Computed values

Task: estimate the SevenNet-0 (machine-learned potential) result for La2AgSb2O (C2/m) (remark: without LO-TO splitting).
Answer: highest phonon wavenumber at q = 0 (without LO–TO splitting) 340 cm-1